Simulation summary

Crystal; Case; Method; Remark; Result
freestanding Hf₀.₅Zr₀.₅O₂ membrane with (111) faces and 5 cation layers, derived from the monoclinic P21/c polymorph; Hf and Zr in alternate planes, bare; r²SCAN+rVV10; not checked against measurements; "mean bond length of O bound to 2 cations (at the surface) 2.00 Å; mean Bader charge of O bound to 2 cations (at the surface) -1.26 e; mean bond length of O bound to 3 cations (at the surface) 2.15 Å; mean Bader charge of O bound to 3 cations (at the surface) -1.33 e; mean bond length of O bound to 4 cations (at the surface) 2.21 Å; mean Bader charge of O bound to 4 cations (at the surface) -1.35 e"
freestanding HfO₂ membrane with (-101) faces and 8 cation layers, derived from the monoclinic P21/c polymorph; 1×2 cell, bare; r²SCAN+rVV10; not checked against measurements; "mean bond length of O bound to 2 cations (at the surface) 2.01 Å; mean Bader charge of O bound to 2 cations (at the surface) -1.27 e; mean bond length of O bound to 3 cations (at the surface) 2.10 Å; mean Bader charge of O bound to 3 cations (at the surface) -1.31 e"